First-principles data

TaSiBi in P4/nmm, #129; GGA-PBEsol; incompressibility: 128 GPa
Ca3SnSe4 in Cmmm, #65; GGA-PBEsol; incompressibility: 53 GPa
LaGa3Al4 in P4/mmm, #123; HSE; incompressibility: 71 GPa
CaMgSi in P6_3mc, #186; PET-OMAD-S (machine-learned potential); incompressibility: 47 GPa
BaCaZn2Ga2 in P-3m1, #164; GGA-PBEsol; incompressibility: 47 GPa
BaSrCu2Zn2 in P-3m1; GGA-PBEsol; incompressibility: 42 GPa
Ni4Al3In5 in P-43m, #215; GGA-PBEsol; incompressibility: 104 GPa
Sr2Bi3 in Immm, #71; PET-OMat-S (machine-learned potential); incompressibility: 34 GPa
Pt2AuAl in P4/mmm; HSE; incompressibility: 213 GPa
Mn2CdSi in P4/mmm; PET-OMat-S (machine-learned potential); incompressibility: 115 GPa
GaIn3N3As in P3m1; GGA-PBEsol; incompressibility: 105 GPa
AgCu2InSe4 in I-42m, #121; PET-MAD-S 1.6 (machine-learned potential); incompressibility: 60 GPa